DFT results

At the GW (G0W0@PBE) level, tetragonal C₄Si₃Zr (P-4m2) shows a theoretical minimum direct band gap of 1.434 eV.
In the lab, S2Sn (CdI2 type, P-3m1) shows a smallest direct gap of 2.88 eV (single crystal, forbidden direct transitions, optical absorption). According to r2SCAN+rVV10, 4H-S₂Sn has a theoretical minimum direct band gap of 1.859 eV.